According to DFT-r2SCAN, vanadium(IV) oxide(R) (remark: doubtful: it includes the strain energy of another functional's geometry) has a formation energy of -2.6 eV/atom. Experiment gives VO2 (P42/mnm) a formation enthalpy of -713 kJ/mol, or -2.46 eV/atom (tetragonal).
According to PBE+D3(BJ), a nanosheet of Bi3SbTe6 in Cm (1 ML) has an electron affinity of 4.3 eV.
At the DFT-PBEsol level, neutral interstitial O in ordered Ga0.5Al0.5N in P3m1 (48-atom host supercell, chemical potentials taken from the elemental phases) (remark: doubtful: it includes the strain energy of another functional's geometry) shows a formation energy of 1.2 eV.
According to DFT-HSE06, the (110) surface of Pb4SSe3 in P4/mmm (6.0 Å film) has a calculated smallest direct gap of 1.896 eV.
According to DFT-PBE, a (001)-cut slab of indium metal (thickness ≈ 12 Å, Ti substituted for the outermost In) (remark: doubtful) has a net magnetic moment of 0.4 μB/atom.
According to DFT-PBE, the (110) face of CsKSnCl6 in F-43m (3.7-Å-thick slab) has an ionization energy of 7.1 eV.
According to PBE+D3(BJ), the (010) face of AuLiTe4 in P2/c (4.4-Å-thick slab) has an ionization energy of 4.9 eV.
According to DFT-r2SCAN, a (001)-cut slab of ordered W0.5Mo0.5 (t_film ≈ 13 Å, surface ∥ parent {110}_cubic) (remark: doubtful: the average over energy may be far from the value at the Fermi level itself, and can even change the other way) has a density of states within about 0.2 eV of the Fermi level of 0.615 states/eV per atom.
At the DFT-PBEsol level, GeSi2 in Cm shows a calculated widest gap near the Fermi level of 0.229 eV and a calculated gap between filled and empty levels of 0.229 eV.
According to DFT-PBEsol, a neutral As interstitial in InGaAsSb in Pmm2 (32-atom host supercell, chemical potentials taken from the elemental phases) has a formation energy of 1.9 eV.
At the RPBE level, the (11-20) face of ordered Sn0.5Si0.5C in P63mc (5.0-Å-thick slab) (remark: doubtful: it includes the strain energy of another functional's geometry) shows a surface energy of 1.6 J/m2.
At the DFT-PBE level, a neutral Al vacancy (next to 8 Al and 4 Ti) in Ti2TaAl5 in P4/mmm (32-atom cell, from the pure elements) (remark: doubtful: it includes the strain energy of another functional's geometry) shows a formation energy of 1.9 eV.
According to DFT-PBEsol, trigonal Te in P3221 has a calculated gap between filled and empty levels of 0.000 eV.
According to DFT-PBEsol, TiMo in Cmmm has a density of states within about 0.4 eV of the Fermi level of 1.053 states/eV per atom.
At the DFT-PBEsol level, the (100) face of barium tritelluride in P-421m (7.9-Å-thick slab) shows a mean distance to the nearest neighbour of 3.101 Å, a distance between the film's outermost nuclei of 7.150 Å and a shortest distance between two atoms of 2.947 Å.
At the HSE06@PBE level, GeSn3O8 in P2/m shows a calculated band gap of 2.7 eV.
According to DFT-PBEsol, a Cl-for-O substitution (next to 2 Ge and 1 Si) in SnGe2SiO8 in C2/m (6.25% Cl doping) has a calculated widest gap near the Fermi level of 1.499 eV and a calculated gap between filled and empty levels of 0.000 eV.
At the DFT-PBEsol level, Pb2Si3Ge5 in C2 shows a density of states within about 0.4 eV of the Fermi level of 0.069 states/eV per atom.
At the LDA (VWN) level, the (110) face of magnesium monoxide (6.0-Å-thick slab) (remark: doubtful: it includes the strain energy of another functional's geometry) shows a surface energy of 2.4 J/m2. Experiment gives MgO (Fm-3m) a surface energy of 1.2 J/m² (single crystal, solid-vapour).
According to SevenNet-0 (machine-learned potential), a neutral vacant Zr site (4-fold site) in HfZr2TiO8 in I-4 (24-atom host supercell, chemical potentials taken from the elemental phases) has a formation energy of 15.0 eV.
According to DFT (LDA), a neutral vacant Si site (next to 1 Ge and 3 Sn) in ordered Sn0.5Ge0.25Si0.25 in P3m1 (simulation box of 32 atoms) has a density of states within about 0.4 eV of the Fermi level of 0.231 states/eV per atom.
According to DFT-r2SCAN, a Ge-for-As substitution in niobyl arsenate in P4/nmm (substituted fraction x = 1/4) has a substitution energy of 0.8 eV.
According to DFT-PBE, the (0001) face of Ir2ZnSi2 in P-3m1 (16.5-Å-thick slab) has a density of states within about 0.2 eV of the Fermi level of 0.351 states/eV per atom.
At the rev-vdW-DF2 level, neutral interstitial N in WMoCuAl5 in Cmmm (biaxial ε∥ = +1.5%, (110) plane in the ordered lattice's basis, cell size 32 atoms) shows a density of states within about 0.4 eV of the Fermi level of 0.221 states/eV per atom.
At the DFT-PBE level, a Bi-for-As substitution in Cu2Sb-type dimanganese arsenide (substituted fraction x = 1/8) shows a density of states within about 0.4 eV of the Fermi level of 0.715 states/eV per atom, a spin polarisation near the Fermi level of -20.81 %, a net spin moment of the cell of 40.44 μB and a largest spin moment on one atom of 3.151 μB.
According to HSE06@PBE, InGaAl2N4 in P3m1 has a calculated band gap of 2.3 eV.
At the DFT-PBEsol level, Li9Al4 in P-1 shows a density of states within about 0.4 eV of the Fermi level of 0.262 states/eV per atom.
According to HSE06@PBE, the (11-20) surface of α-LiAlO2 in R-3m (5.7 Å film) has a calculated band gap of 5.2 eV.
According to MACE-MPA-0+D3(BJ) (machine-learned potential), Al2TaNbO8 in Cm has a formation energy of -3.0 eV/atom.
According to DFT-PBE, cubic spinel cadmium indium oxide has a shear modulus (Hill average) of 44.32 GPa, a Young's modulus (Hill average) of 119.1 GPa, an elastic constant C11 of 165.2 GPa, an elastic constant C12 of 107.1 GPa, an elastic constant C44 of 58.84 GPa and a Poisson's ratio (Hill average) of 0.343.
At the PW91 level, a nanosheet of vanadium(IV) fluoride shows an electron affinity of 6.8 eV.
According to DFT-r2SCAN, neutral S on the W site (site 3 of 3) in NbW3S7Se in P3m1 (36-atom host supercell, chemical potentials taken from the elemental phases) (remark: doubtful: it includes the strain energy of another functional's geometry) has a formation energy of 5.9 eV.